| formula | space group | case | functional | electron affinity [eV] |
|---|---|---|---|---|
| GaAlN2(100) slab | P-4m2 | 4.7 Å thin film | LDA | 4.27 |
| beta-NaFeO2-type ZnGeN2(100) slab | - | 5.5 Å thin film | HSE06@PBE | 3.90 |